| compound | space group | theory | arithmetic mean of the Voigt and Reuss shear moduli [GPa] | isotropic Young's modulus in the Voigt–Reuss–Hill (VRH) scheme [GPa] |
|---|---|---|---|---|
| Ga₃AlP₃Sb | Pmm2 | PET-OMAD-S (machine-learned potential) | 36.80 | 93.91 |